Simulation summary

With optB88-vdW, we obtain for Au₂In [P6₃/mmc, no. 194] an average DOS within approximately ±0.2 eV of the Fermi level of 0.271 states/eV per atom.
With PW91, we obtain for In₂S [Pn3̄m, no. 224] (remark: doubtful) an average DOS within approximately ±0.2 eV of the Fermi level of 0.662 states/eV per atom.
With LDA, we obtain for HfMoNbSe₆ [P3m1, no. 156] an average DOS within approximately ±0.2 eV of the Fermi level of 0.456 states/eV per atom.
Calculations on FePt₄Co₃ [P4̄m2, no. 115] ((001)-plane biaxial strain: +1.5%, cell clamped out of plane) with PBEsol yield an average DOS within approximately ±0.2 eV of the Fermi level of 1.128 states/eV per atom, a spin polarisation near the Fermi level of -52.77 %, a maximum site-projected spin moment of 2.818 Bohr magnetons, an energy relative to the unstrained structure of 9.542 meV atom⁻¹ and an average of the two in-plane principal stresses (tension taken as positive) of 7.600 GPa.